DFT results

* free-standing (001) slab of polar orthorhombic (Pca21) HfO$_2$ with 6 cation layers, polar axis along c, F⁻ added to the positive face and F substituted for O on the negative face, 2 of each per 26 Å² cell, face polarity as cut: r²SCAN+rVV10 (remark: not checked against measurements; the film left that phase as it relaxed, and what it became depends on the search) surface excess energy per unit area, averaged over the top and bottom surfaces and referenced to the crystal and free HF and H$_2$O at 0 K 0.021 J m-2, E$_{rel}$ w.r.t. bulk monoclinic P21/c, HF(g) and H$_2$O(g) at 0 K 50.6 meV per cation, E$_{vac}$(P+ face) − E$_{vac}$(P− face) 0.00 eV
* free-standing (001) slab of polar orthorhombic (Pca21) ZrO$_2$ with 4 cation layers, [001] polar axis, two-sided H$_2$O adsorption, 2 per side per 27 Å² cell, sides defined by the as-cut polarization: PBEsol on r²SCAN+rVV10 geometries (remark: not checked against measurements; the film left that phase as it relaxed, and what it became depends on the search) slab energy in excess of the bulk crystal and free H$_2$O at 0 K, divided by the total area of both surfaces -0.235 J m-2, formation energy relative to monoclinic P21/c bulk and gas-phase H$_2$O at 0 K -45.5 meV per cation
* free-standing (100) slab of polar orthorhombic (Pca21) Hf$_{0.5}$Zr$_{0.5}$O$_2$ with 8 cation layers, in-plane cell relaxed, areas from the as-cut cell, no adsorbates, polar axis along [001], Hf and Zr on alternating planes, faces identified by the as-cut polarization: LDA on r²SCAN+rVV10 geometries (remark: not checked against measurements; the film left that phase as it relaxed, and what it became depends on the search) slab energy in excess of the bulk crystal divided by the total area of both surfaces 1.420 J m-2, energy with respect to the bulk monoclinic (P21/c) phase 325.9 meV per cation, E$_{vac}$(P+ face) − E$_{vac}$(P− face) 0.00 eV